Calculated properties

Task: estimate the LAK on r2SCAN geometries result for the F-43m InSb host with tellurium incorporated at 3.12% of the antimony lattice positions (4.5×10²⁰ cm⁻³) (neutral dopant repeated periodically, cell clamped at the dopant-free r2SCAN+rVV10 lattice, SO coupling ignored) (remark: not checked against measurements).
Answer: band velocity renormalization v/v_undoped at the Fermi surface (corrected for Brillouin-zone folding) 0.98, unfolded-band spectral weight at kF 97 %, projection of the band onto Te atoms at the Fermi surface 2.7 % and contribution of the replaced host atom to the band at the Fermi surface before doping 1.5 %

Task: estimate the r2SCAN on r2SCAN+rVV10 geometries result for P-substituted 2H-WSe2 (P63/mmc, 2.08% of Se replaced, N_P = 6.7×10²⁰ cm⁻³) (periodically doped bulk layered solid, neutral dopants, cell held at the pristine r2SCAN+rVV10 size and shape, no spin-orbit interaction) (remark: not checked against measurements).
Answer: band velocity renormalization v/v_undoped at the Fermi surface (corrected for Brillouin-zone folding) 0.94, unfolded-band spectral weight at kF 77 %, projection of the band onto P atoms at the Fermi surface 6.1 % and contribution of the replaced host atom to the band at the Fermi surface before doping 0.5 %

Q: What does HSE06 on r2SCAN geometries give for ZnO (P63mc) at a doping level of 2.6×10²¹ cm⁻³ (6.25% substitution of Zn by Ta) (periodic charge-neutral dopants, lattice of the undoped crystal from r2SCAN, site point group 1, no spin-orbit coupling) (remark: not checked against measurements; the host is distorted throughout the cell; another form is close in energy, and other methods may prefer it; its carriers are neither clearly free nor bound)?
A: The conduction band velocity normalized to the undoped band's at the level one electron per dopant would reach (corrected for the dopant array's band folding) is 0.86, the spectral weight of the unfolded conduction band at the level corresponding to one electron per dopant is 53 %, the projection of the conduction band onto Ta atoms at the Fermi energy for one electron per dopant atom is 16 % and the fraction of the conduction band on the replaced host atom prior to doping, at the filling level for one electron per dopant is 2.7 %.

Q: What does HSE06 on r2SCAN geometries give for the F-43m AlAs host with carbon incorporated at 3.12% of the aluminum lattice positions (6.8×10²⁰ cm⁻³) (periodic dopants in charge state q = 0, undoped lattice parameters from r2SCAN, w/o SOC) (remark: not checked against measurements)?
A: The conduction band velocity normalized to the undoped band's at the level one electron per dopant would reach (corrected for the dopant array's band folding) is 0.80, the spectral weight of the unfolded conduction band at the level corresponding to one electron per dopant is 67 %, the projection of the conduction band onto C atoms at the Fermi energy for one electron per dopant atom is 11 % and the fraction of the conduction band on the replaced host atom prior to doping, at the filling level for one electron per dopant is 1.8 %.

Task: estimate the TASK on r2SCAN geometries result for cubic BN (F-43m) with Be on 1.56% of the B sites (1.3×10²¹ cm⁻³) (periodic array of neutral dopants, at the undoped r2SCAN lattice, no spin-orbit coupling) (remark: not checked against measurements).
Answer: band velocity renormalization v/v_undoped at the Fermi surface (corrected for Brillouin-zone folding) 0.93, unfolded-band spectral weight at kF 89 %, projection of the band onto Be atoms at the Fermi surface 1.7 % and contribution of the replaced host atom to the band at the Fermi surface before doping 0.2 %

Task: estimate the HSE06 on r2SCAN geometries result for the F-43m phase of InP with Ga-for-In substitution at 6.25% of the In positions (doping level 1.2×10²¹ cm⁻³) (neutral dopant repeated periodically, cell clamped at the dopant-free r2SCAN+rVV10 lattice, SO coupling ignored) (remark: not checked against measurements).
Answer: conduction band velocity normalized to the undoped band's at the level one electron per dopant would reach (corrected for the dopant array's band folding) 1, spectral weight of the unfolded conduction band at the level corresponding to one electron per dopant 96 %, projection of the conduction band onto Ga atoms at the Fermi energy for one electron per dopant atom 4.9 % and fraction of the conduction band on the replaced host atom prior to doping, at the filling level for one electron per dopant 3.5 %

Q: What does TASK on r2SCAN geometries give for AlAs (F-43m) with Te on 6.25% of the As sites (1.4×10²¹ cm⁻³) (periodic array of neutral dopants, at the undoped r2SCAN lattice, no spin-orbit coupling) (remark: not checked against measurements)?
A: The band velocity renormalization v/v_undoped at the Fermi surface (corrected for Brillouin-zone folding) is 1.04, the unfolded-band spectral weight at kF is 94 %, the projection of the band onto Te atoms at the Fermi surface is 5.1 % and the contribution of the replaced host atom to the band at the Fermi surface before doping is 2.4 %.

Task: estimate the HSE06 on r2SCAN geometries result for BAs (F-43m) with Zn on 3.12% of the B sites (1.1×10²¹ cm⁻³) (periodic array of neutral dopants, at the undoped r2SCAN lattice, no spin-orbit coupling) (remark: not checked against measurements).
Answer: band velocity renormalization v/v_undoped at the Fermi surface (corrected for Brillouin-zone folding) 0.96, unfolded-band spectral weight at kF 75 %, projection of the band onto Zn atoms at the Fermi surface 6.5 % and contribution of the replaced host atom to the band at the Fermi surface before doping 1.4 %

Q: What does LAK on r2SCAN+rVV10 geometries give for N-doped HfS2 (P3̅m1), 5.56% N_S, 1.7×10²¹ cm⁻³ (periodically doped bulk layered solid, neutral dopants, cell held at the pristine r2SCAN+rVV10 size and shape, no spin-orbit interaction) (remark: not checked against measurements)?
A: The band velocity renormalization v/v_undoped at the Fermi surface (corrected for Brillouin-zone folding) is 0.86, the unfolded-band spectral weight at kF is 91 %, the projection of the band onto N atoms at the Fermi surface is 2.1 % and the contribution of the replaced host atom to the band at the Fermi surface before doping is 5.1 %.

Task: estimate the DFT (r2SCAN) result for the F-43m BAs host with selenium incorporated at 1.56% of the arsenic lattice positions (5.7×10²⁰ cm⁻³) (periodic dopants in charge state q = 0, undoped lattice parameters from r2SCAN, w/o SOC) (remark: not checked against measurements).
Answer: band velocity renormalization v/v_undoped at the Fermi surface (corrected for Brillouin-zone folding) 0.96, unfolded-band spectral weight at kF 80 %, projection of the band onto Se atoms at the Fermi surface 5.6 % and contribution of the replaced host atom to the band at the Fermi surface before doping 0.9 %

Task: estimate the LAK on r2SCAN geometries result for the F-43m InAs host with calcium incorporated at 3.12% of the indium lattice positions (5.6×10²⁰ cm⁻³) (neutral dopant repeated periodically, cell clamped at the dopant-free r2SCAN+rVV10 lattice, SO coupling ignored) (remark: not checked against measurements).
Answer: band velocity renormalization v/v_undoped at the Fermi surface (corrected for Brillouin-zone folding) 0.86, unfolded-band spectral weight at kF 90 %, projection of the band onto Ca atoms at the Fermi surface 2.1 % and contribution of the replaced host atom to the band at the Fermi surface before doping 0.8 %

Task: estimate the LAK on r2SCAN geometries result for the F-43m InAs host with thallium incorporated at 1.56% of the indium lattice positions (2.8×10²⁰ cm⁻³) (neutral dopant repeated periodically, cell clamped at the dopant-free r2SCAN+rVV10 lattice, SO coupling ignored) (remark: not checked against measurements).
Answer: conduction band velocity normalized to the undoped band's at the level one electron per dopant would reach (corrected for the dopant array's band folding) 0.98, spectral weight of the unfolded conduction band at the level corresponding to one electron per dopant 97 %, projection of the conduction band onto Tl atoms at the Fermi energy for one electron per dopant atom 6.5 % and fraction of the conduction band on the replaced host atom prior to doping, at the filling level for one electron per dopant 0.9 %

Task: estimate the HSE06 on r2SCAN geometries result for lead-doped Si3Ge (P-4m2) containing 3.8×10²⁰ cm⁻³ of substitutional Pb_Si (1.04% of that sublattice) (ordered alloy host, neutral periodic dopants, site surrounded by 2 Si and 2 Ge, undoped r2SCAN lattice kept, Wyckoff site symmetry mm2, no SOC) (remark: not checked against measurements; another form is close in energy, and other methods may prefer it).
Answer: conduction band velocity normalized to the undoped band's at the level one electron per dopant would reach (corrected for the dopant array's band folding) 0.99, spectral weight of the unfolded conduction band at the level corresponding to one electron per dopant 98 %, projection of the conduction band onto Pb atoms at the Fermi energy for one electron per dopant atom 0.8 % and fraction of the conduction band on the replaced host atom prior to doping, at the filling level for one electron per dopant 0.7 %

Task: estimate the LAK on r2SCAN geometries result for InAlP2 (P-4m2) with Cd on 3.12% of the Al sites (3.4×10²⁰ cm⁻³) (ordered alloy, periodic array of neutral dopants, at the undoped r2SCAN lattice, no spin-orbit coupling) (remark: not checked against measurements).
Answer: band velocity renormalization v/v_undoped at the Fermi surface (corrected for Brillouin-zone folding) 0.94, unfolded-band spectral weight at kF 72 %, projection of the band onto Cd atoms at the Fermi surface 3.5 % and contribution of the replaced host atom to the band at the Fermi surface before doping 0.2 %

Q: What does HSE06 on r2SCAN+rVV10 geometries give for Cl-doped HfS2 (P3̅m1), 5.56% Cl_S, 1.7×10²¹ cm⁻³ (periodically doped bulk layered solid, neutral dopants, cell held at the pristine r2SCAN+rVV10 size and shape, no spin-orbit interaction) (remark: not checked against measurements)?
A: The band velocity renormalization v/v_undoped at the Fermi surface (corrected for Brillouin-zone folding) is 0.95, the unfolded-band spectral weight at kF is 96 %, the projection of the band onto Cl atoms at the Fermi surface is 0.8 % and the contribution of the replaced host atom to the band at the Fermi surface before doping is 1.4 %.

Q: What does LAK on r2SCAN geometries give for MgZnO2 (Pmc21) with Nb on 6.25% of the Mg sites (1.3×10²¹ cm⁻³) (ordered alloy, periodic array of neutral dopants, at the undoped r2SCAN lattice, no spin-orbit coupling) (remark: not checked against measurements)?
A: The band velocity renormalization v/v_undoped at the Fermi surface (corrected for Brillouin-zone folding) is 0.98, the unfolded-band spectral weight at kF is 96 %, the projection of the band onto Nb atoms at the Fermi surface is 2.4 % and the contribution of the replaced host atom to the band at the Fermi surface before doping is 0.6 %.

Q: What does TASK on r2SCAN geometries give for the F-43m ZnTe host with sodium incorporated at 3.12% of the zinc lattice positions (5.6×10²⁰ cm⁻³) (neutral dopant repeated periodically, cell clamped at the dopant-free r2SCAN+rVV10 lattice, SO coupling ignored) (remark: not checked against measurements)?
A: The band velocity renormalization v/v_undoped at the Fermi surface (corrected for Brillouin-zone folding) is 0.91, the unfolded-band spectral weight at kF is 88 %, the projection of the band onto Na atoms at the Fermi surface is 0.1 % and the contribution of the replaced host atom to the band at the Fermi surface before doping is 0.5 %.

Task: estimate the HSE06 on r2SCAN geometries result for Zn2SnO4 (P4122) with Si on 12.5% of the Sn sites (1.5×10²¹ cm⁻³) (periodic array of neutral dopants, at the undoped r2SCAN lattice, no spin-orbit coupling) (remark: not checked against measurements).
Answer: conduction band velocity normalized to the undoped band's at the level one electron per dopant would reach (corrected for the dopant array's band folding) 0.99, spectral weight of the unfolded conduction band at the level corresponding to one electron per dopant 97 %, projection of the conduction band onto Si atoms at the Fermi energy for one electron per dopant atom 0.6 % and fraction of the conduction band on the replaced host atom prior to doping, at the filling level for one electron per dopant 3.0 %

Task: estimate the TASK on r2SCAN geometries result for β-Ga2O3 (C2/m) with Lu on 1.67% of the Ga sites (6.3×10²⁰ cm⁻³) (periodic array of neutral dopants, site beside 6 O, at the undoped r2SCAN lattice, no spin-orbit coupling) (remark: not checked against measurements).
Answer: conduction band velocity normalized to the undoped band's at the level one electron per dopant would reach (corrected for the dopant array's band folding) 0.99, spectral weight of the unfolded conduction band at the level corresponding to one electron per dopant 98 %, projection of the conduction band onto Lu atoms at the Fermi energy for one electron per dopant atom 0.3 % and fraction of the conduction band on the replaced host atom prior to doping, at the filling level for one electron per dopant 0.9 %

Q: What does DFT (r2SCAN) give for zinc-doped GaAlAs2 (P-4m2) containing 3.4×10²⁰ cm⁻³ of substitutional Zn_Ga (3.12% of that sublattice) (non-SOC calculation, ordered alloy host at its undoped r2SCAN lattice constants, periodic neutral impurity array) (remark: not checked against measurements)?
A: The band velocity renormalization v/v_undoped at the Fermi surface (corrected for Brillouin-zone folding) is 0.97, the unfolded-band spectral weight at kF is 93 %, the projection of the band onto Zn atoms at the Fermi surface is 2.0 % and the contribution of the replaced host atom to the band at the Fermi surface before doping is 0.4 %.

Q: What does TASK on r2SCAN geometries give for cubic SrTiO3 (Pm-3m) doped with La on 12.5% of the Sr sites (2.1×10²¹ cm⁻³) (periodic dopants in charge state q = 0, undoped lattice parameters from r2SCAN, w/o SOC) (remark: not checked against measurements; forms that distort the whole host were lower)?
A: The band velocity renormalization v/v_undoped at the Fermi surface (corrected for Brillouin-zone folding) is 0.96, the unfolded-band spectral weight at kF is 99 %, the projection of the band onto La atoms at the Fermi surface is 0.9 % and the contribution of the replaced host atom to the band at the Fermi surface before doping is 0.1 %.

Q: What does DFT (r2SCAN) give for α-Ga2O3 (R-3c) with Si on 6.25% of the Ga sites (2.6×10²¹ cm⁻³) (periodic array of neutral dopants, at the undoped r2SCAN lattice, no spin-orbit coupling) (remark: not checked against measurements)?
A: The band velocity renormalization v/v_undoped at the Fermi surface (corrected for Brillouin-zone folding) is 0.97, the unfolded-band spectral weight at kF is 96 %, the projection of the band onto Si atoms at the Fermi surface is 1.3 % and the contribution of the replaced host atom to the band at the Fermi surface before doping is 3.2 %.

Task: estimate the DFT (r2SCAN) result for germanium (space group Fd-3m) with a substitutional zinc concentration of 1.4×10²¹ atoms/cm³ (3.12 at.%) (periodically doped with neutral impurities, r2SCAN cell parameters from before doping, excluding SOC, CB edge read at the L point) (remark: not checked against measurements; the mass is rough, as the band is strongly mixed).
Answer: band velocity renormalization v/v_undoped at the Fermi surface (corrected for Brillouin-zone folding) 0.99

Task: estimate the DFT (r2SCAN) result for R3m InGaZnO4 with 11.1% of the Zn atoms replaced by P (1.4×10²¹ cm⁻³) (crystalline, separate Ga and Zn layers, periodic dopants (q = 0, site sym. m), undoped r2SCAN cell, w/o SOC) (remark: not checked against measurements; the host is distorted throughout the cell; another form is close in energy, and other methods may prefer it).
Answer: band velocity renormalization v/v_undoped at the Fermi surface (corrected for Brillouin-zone folding) 0.90, unfolded-band spectral weight at kF 87 %, projection of the band onto P atoms at the Fermi surface 1.8 % and contribution of the replaced host atom to the band at the Fermi surface before doping 0.8 %